{"formula": "Cs3RbK2Sb2", "sg": "P3m1", "case": "(11-20) surface, 6.1 Å film", "xc": "DFT (r2SCAN)", "electron affinity (EA) [eV]": 1.5}